According to hybrid DFT (HSE06), La2TiVO6 (space group R-3, no. 148) has a ΔEf of -3.34 eV per atom. At the DFT (r2SCAN) level, GdAu4Sn (space group F-43m, no. 216) shows a net magnetic moment μ of 0.00 μ_B/atom. According to r²SCAN+rVV10, Co2SiSe3 (space group P2_1, no. 4) has a mean atomic volume of 15.3 Å³/atom. At the PBEsol+DMFT at 600 K with a fixed double counting level, antiperovskite Co3PdN (double counting: fixed, kelvin: 600) shows a magnetic-ion PDOS normalized to the total DOS at the poorer DMFT gap edge (0 when the gap is absent or determined by a wide band) of 0.0 %. At the hybrid DFT (HSE06) level, RhIr2Te3Cl3 (space group Cmc2_1, no. 36) shows a calculated band gap Eg of 1.99 eV. According to DFT (r2SCAN), Gd5Mo2O12 (space group C2/m, no. 12) has a maximum magnetic moment on an individual atom of 6.86 μ_B, a magnetic polarization J of 0.27 T and an energy of the lowest non-ferromagnetic order relative to the ferromagnetic state of -8 meV per magnetic atom. According to r²SCAN+U, Ba2Ni3O8 (space group R-3m, no. 166) has a theoretical density of 5.57 g/cc and an energy relative to competing phases of 266 meV/atom. According to DFT (r2SCAN), La3LuGe3 (space group R3c, no. 161) has a ΔEf of -0.93 eV per atom. Experiment gives GdAs (Fm-3m) a formation enthalpy of -74.4 kcal/mol (NaCl structure). According to DFT-PBE, rock-salt GdAs has a ΔEf of -1.54 eV per atom. At the r²SCAN+rVV10 level, Mg2Al2S5 (space group P-3m1, no. 164) shows a net magnetic moment μ of 0.00 μ_B/atom. According to r²SCAN+rVV10, VSi2O6 (space group P-1) has a ΔEf of -2.90 eV per atom. According to DFT (r2SCAN), CoRhO(PO4) (space group C2/c) has a net magnetic moment μ of 0.00 μ_B/atom. According to DFT (r2SCAN), KCN (space group Pmmn) has a mean atomic volume of 22.6 Å³/atom. According to hybrid DFT (HSE06), NaTlSe2 (space group R-3m, no. 166) has a calculated band gap Eg of 0.75 eV. According to DFT (r2SCAN), AgCd (space group R3, no. 146) has a theoretical density of 9.58 g/cc, an energy relative to competing phases of 22 meV/atom, a cohesive energy Ec of 2.02 eV per atom and a DOS(EF) of 0.23 per eV per atom. According to r²SCAN+U, Cs3V2Br7 (space group Cmmm, no. 65) has a ΔEf of -1.65 eV per atom.